UHoBa2O6 in I4/m by HSE06 (remark: 4f levels left out) => calculated band gap 4.0 eV
CrIn2CdCl6 in I4/m by r2SCAN+U+rVV10 => electron density of states mass 1.1 m_e, effective density of conduction states at 300 K 2.9e+19 per cm³, distance to the next conduction band of its spin 1.24 eV, distance to the conduction bottom of the other spin 1.05 eV, hole mass 1.5 m_e, hole density of states mass 1.0 m_e